At the SOGGA11 level, Ca3InO (Pm-3m, No. 221) shows a volume of 25.1 Å³/atom.

According to DFT-r2SCAN, Cd3Zn4Se7 (R3m, No. 160) ((0001) in-plane biaxial strain of -1%) has a volume of 24.9 Å³/atom.